{"formula": "Pca2_1 Hf0.5Zr0.5O2 (100) slab in vacuum (3 cation layers)", "case": "polar axis c, Hf and Zr in alternate planes, bare", "xc": "PBEsol on r2SCAN+rVV10 geometries", "remark": "not checked against measurements; it may have no barrier to the lower form; only metastable", "surface energy per unit area (mean of both faces) [J/m2]": 1.88, "E_rel (reference: bulk monoclinic P21/c) [meV per cation]": 1051.1, "vacuum-level shift on going from the negatively to the positively polarised face [eV]": -0.09}